Crystal, Space group, System, Method, Remark, Result
c-boron nitride, -, "substitutional silicon on the boron site, charge -1, atom: B with 3 N at 1.52 to 1.57 Å, 1 B at 1.80 Å and 1 Si at 2.07 Å, 2.1 Å from the defect", r2SCAN meta-GGA, -, ground-state partial charge on boron from Bader analysis 1.55 e; change in B Bader charge relative to the perfect crystal -0.64 e
hydroxyl-covered (0001) face of alpha-Al₂O₃ bearing 15.3 bridged OH groups per square nanometre, -, "B atom (bonded to 3 F, and to O of the surface) of intact adsorbed BF3, adsorbed at a surface density of 0.73 × 10¹⁴ per cm²", r²SCAN on r²SCAN+rVV10 geometries, -, "Bader effective charge of boron in the ground state 2.46 e; QTAIM charge of B in the presence of the core hole, including the hole's charge 2.30 e; adsorbate's uptake of Bader electrons in response to core ionisation (overstates the charge transfer) 0.44"
TiAl (titanium aluminide), "P4/mmm, #123", "B bound to the Ti vacancy, B coordinated by 4 Ti and 8 Al", r2SCAN meta-GGA, "run without spin, though r2SCAN would give the crystal moments", partial charge on boron from Bader analysis -1.30 e; boron atomic volume V from Bader partitioning 16.0 Å³
H–Si(100)(2×1) with one Si–H bond per dimer atom, -, "B atom (in BCl2; bonded to 2 Cl, and to Si of the surface) of the adsorbed product of the step Si-H* + BCl3 → Si-BCl2* + HCl, adsorbed at a surface density of 0.85 × 10¹⁴ per cm²", r²SCAN on r²SCAN+rVV10 geometries, the product may have lower forms, Bader effective charge of boron in the ground state 0.81 e
sinoite (disilicon dinitride oxide), -, "boron–vacancy defect pair (B_Si–V_O), charge -1, atom: B with 3 N at 1.49 to 1.50 Å, part of the defect", r2SCAN meta-GGA, the vacancy's electrons may be shared out unevenly, ground-state partial charge on boron from Bader analysis 2.21 e
added boron atom in amorphous MoN, -, "in one cell, at the highest saddle of the easiest endless path, with nearby atoms N 2.09, Mo 2.10, Mo 2.16, Mo 2.19, Mo 2.19, Mo 2.22 Å away", r2SCAN meta-GGA, a learned potential made the glass, AIM charge of B -0.49 e; estimated partial volume per B atom 7.5 Å³; largest displacement of any host atom (here Mo) 0.49 Å
"OH-terminated m-HfO₂(1̄11) (terminal OH: 2.3 nm⁻², bridging OH: 2.3 nm⁻²)", -, "B atom (bonded to 4 H and B; one of 2 alike) of intact adsorbed B2H6, adsorbed at a surface density of 0.76 × 10¹⁴ per cm²", r²SCAN on r²SCAN+rVV10 geometries, "at best metastable, as a reacted form is lower", "Bader effective charge of boron in the ground state 1.82 e; QTAIM charge of B in the presence of the core hole, including the hole's charge -0.07 e; adsorbate's uptake of Bader electrons in response to core ionisation (overstates the charge transfer) 0.17; full span of initial-state B 1s XPS shifts within the set of like atoms (highest − lowest) 0.33 eV"
amorphous Si3N4 with 4.3 NH2 and 4.3 NH per nm², -, "B atom (bonded to 3 Cl, and to N of the surface) of intact adsorbed BCl3, coverage 0.86 per nm²", r²SCAN on r²SCAN+rVV10 geometries, "one small patch, and a learned potential made the glass; the surface is metastable, as it has a lower form", "Bader effective charge of boron in the ground state 2.09 e; QTAIM charge of B in the presence of the core hole, including the hole's charge 0.77 e; adsorbate's uptake of Bader electrons in response to core ionisation (overstates the charge transfer) 0.59"
MoSi₂ (molybdenum disilicide), "I4/mmm, #139", "substitutional B on the Si site at a stacking fault on the (110) plane, R = 1/4[11̄1]", r2SCAN meta-GGA, -, "net atomic charge of B from Bader analysis, site nearest the fault plane -0.56 e; distance between boron and its closest atom, for B on the site nearest the fault plane 2.374 Å; Q_Bader(B), far from the fault -0.56 e; nearest-neighbor distance of B far from the fault 2.376 Å; V_rel (far from the fault) -5.2 Å³"
NiAl (nickel monoaluminide), "Pm3̄m, #221", "interstitial boron (Bᵢ) diffusion, rate-limiting transition state for 3D diffusion, B with 4 Ni and 2 Al neighbors", r2SCAN meta-GGA, -, partial charge on boron from Bader analysis -1.38 e; boron atomic volume V from Bader partitioning 10.7 Å³
WSi₂ (tungsten disilicide), "I4/mmm, #139", "boron at an interstitial site, B at its preferred site, with 4 Si and 4 W in its coordination shell", r2SCAN meta-GGA, -, partial charge on boron from Bader analysis -2.17 e; boron atomic volume V from Bader partitioning 11.7 Å³
TiN (titanium nitride), "Fm3̄m, #225", "B bound to the N vacancy, B coordinated by 6 Ti", r2SCAN meta-GGA, -, partial charge on boron from Bader analysis -1.72 e; boron atomic volume V from Bader partitioning 12.1 Å³
Mo(110) with half a monolayer of O adsorbed at three-fold hollows in a (2×1) pattern, -, "B atom (bonded to 4 H and B; 2.5 Å above the adsorbate-free surface's top heavy atom) of intact adsorbed B2H6, adsorbed at a surface density of 0.89 × 10¹⁴ per cm²", r²SCAN on r²SCAN+rVV10 geometries, "at best metastable, as a reacted form is lower", "Bader effective charge of boron in the ground state 1.82 e; QTAIM charge of B in the presence of the core hole, including the hole's charge -0.20 e; adsorbate's uptake of Bader electrons in response to core ionisation (overstates the charge transfer) 0.73"
TiSi₂ (titanium disilicide), "Fddd, #70", "substitutional B on the Si site at a stacking fault on the (001) plane, shift vector 1/4[110], axes chosen so that b is shortest, a intermediate and c longest", r2SCAN meta-GGA, -, "net atomic charge of B from Bader analysis, site nearest the fault plane -0.93 e; distance between boron and its closest atom, for B on the site nearest the fault plane 2.268 Å; Q_Bader(B), far from the fault -0.90 e; nearest-neighbor distance of B far from the fault 2.349 Å; V_rel (far from the fault) -5.9 Å³"
"orthorhombic Hf₀.₅Zr₀.₅O₂ slab between the (111) surfaces of two TiN electrodes, with a further 5.6 O atoms per square nanometre", -, "added B atom (bonded to 1 O at 1.49 Å, 3 Ti at 2.18 to 2.31 Å and 1 Hf at 2.36 Å; 1.6 Å into the orthorhombic Hf0.5Zr0.5O2 from the electrode's outer plane that the polarization points towards) at interstitial B (1.6 Å into the orthorhombic Hf0.5Zr0.5O2 from the electrode's outer plane that the polarization points towards) in a stack", r2SCAN meta-GGA, one small model of the interface; the oxide has a head-to-head domain wall; includes a wider rearrangement of the stack; atoms move off their sites, Bader atomic charge Q_B(B) in the electronic ground state -0.98 e; electron gain on the core-hole atom in bands within about 1 eV of the Fermi level 0.00
amorphous InGaZnO4 with 6.9 OH per nm², -, "B atom (bonded to 3 F, and to O of the surface) of intact adsorbed BF3, coverage 0.86 per nm²", r²SCAN on r²SCAN+rVV10 geometries, "one small patch, and a learned potential made the glass; the surface is metastable, as it has a lower form; partly dissociated, with a bond stretched by over 18%; a bond of the surface opens", "Bader effective charge of boron in the ground state 2.44 e; QTAIM charge of B in the presence of the core hole, including the hole's charge 2.27 e; adsorbate's uptake of Bader electrons in response to core ionisation (overstates the charge transfer) 0.50"